Computed values

With r2SCAN+U, we obtain for Tl2V3O7 (C2/m) a crystallographic density Dx of 5.01 g/cm³ and an energy above the convex hull of competing phases of 18 meV/atom.
Calculations on a (11-20)-oriented corundum-type vanadium trioxide surface (R-3c) with r²SCAN yield a surface energy γ of 1.50 J/m^2.